Calculated properties

Q: What does transition-state theory on HSE06-D3(BJ)//r2SCAN+rVV10 give for the etch step (*O)SiF3 + HF(g) + MeOH(g) → *OH + CH3OH(g) + SiF4(g) (HF breaking the last Si-O back bond, with MeOH as the proton's relay; once the site has reacted with 1 HF) on α-quartz SiO2(0001) with 9.7 geminal silanols per nm² (1.44 nm² cell) (remark: r2SCAN+rVV10 missed its lab check on barriers)?
A: The decadic logarithm of the barrier-crossing rate constant in s⁻¹ from the adsorbed state at 25 °C is -11.8, the decadic logarithm of the barrier-crossing rate constant in s⁻¹ from the adsorbed state at 250 °C is -2.6 and the decadic logarithm of the barrier-crossing rate constant in s⁻¹ from the adsorbed state at 600 °C is 2.3.

Q: What does transition-state theory on HSE06-D3(BJ)//r2SCAN+rVV10 with a CCSD(T) cluster correction give for the reaction N-H* + SnMe4 → N-SnMe3* + CH4 (first ligand exchange) on NH₂/NH-terminated β-Si₃N₄(0001) (6.0 and 6.0 nm⁻², respectively) (simulation box cross-sectional area: 1.50 nm2) (remark: r2SCAN+rVV10 missed its lab check on barriers)?
A: The decadic logarithm of the unimolecular rate constant (s⁻¹) for reaction of the adsorbed complex at 100 °C is -14.5, the decadic logarithm of the unimolecular rate constant (s⁻¹) for reaction of the adsorbed complex at 200 °C is -9.0, the decadic logarithm of the unimolecular rate constant (s⁻¹) for reaction of the adsorbed complex at 300 °C is -5.5 and the decadic logarithm of the unimolecular rate constant (s⁻¹) for reaction of the adsorbed complex at 400 °C is -3.0.